Computed values

Within transition-state theory on optB88-vdW//r2SCAN+rVV10, TaCl5 adsorbed on a full inhibitor layer of (dimethylamino)trimethylsilane (bound by SiMe3(NMe2) + H* → SiC3H9* + C2H7N; 0.7 per nm²) on model SiOCH: methylated a-SiO2, 2.8 Si-CH3 nm⁻², 1.4 OH nm⁻² (1.45 nm² cell) (remark: not checked against measurements; one patch of a glass that a learned potential made; the slab may have a lower form; with estimated vibrations) is found to have a log10(k_des/s⁻¹) for molecular desorption at 250 °C of 11.2, a log10(k_des/s⁻¹) for molecular desorption at 400 °C of 12.5 and a log10(k_des/s⁻¹) for molecular desorption at 550 °C of 13.2.